First-principles data

VW3 (Fm-3m) by PET-OMat-S (machine-learned potential) => mean atomic volume 15.5 A^3/atom
TaCuAl10 (P-1, no. 2) by GGA-PBE => density of states within about 0.4 eV of the Fermi energy 0.424 states/eV per atom
Sn2PtSSe5 (Cm, no. 8), two-dimensional structure, 2 layers thick by r2SCAN+D3(BJ) (remark: doubtful) => electron effective mass 0.67 m_e
In3GaSe3S (P3m1), Sn substituting for In (next to 1 In and 3 S), under -2% of biaxial strain in the (0001) plane (on the ordered crystal's own axes), 8.33% Sn by PBE+D3(BJ) (remark: doubtful) => M_tot per cell 0.111 μ_B, highest spin moment of any atom 0.018 μ_B